First-principles data

1. Ga2AlInP4 [Pmm2]: r²SCAN+D4 static dielectric constant 11.2
2. TiSrF6 [R-3m], (0001) biaxial strain, ε∥ = -2.25%, ε⊥ = 0: DFT-r2SCAN static dielectric constant 12.2